Simulation summary

r2SCAN gives an O atom (bonded to 1 In, 1 Ga and 2 Zn; 2.90 Å from the defect) at an O vacancy holding one H (charge +1; as H on metal; the missing O was bonded to 3 Ga; nearest metals Ga at 1.6 Å, Ga at 2.1 Å, Ga at 2.7 Å, Ga at 2.8 Å and In at 3.3 Å) in a-InGaZnO4 (cooling rate 3 K/ps) (remark: such values missed their lab check; a learned potential made the glass; includes a lasting rearrangement of the glass) a C_Q(¹⁷O) of -2.64 MHz and an EFG asymmetry parameter η of 0.43.